Simulation summary

monoclinic AlGa₃P₂Sb₂ (Pm, No. 6) | HSE12 (remark: doubtful: it includes the strain energy of another functional's geometry) | energy of mixing from Ga2PSb and Al2PSb in the Pmn21 structure: -13.18 meV/atom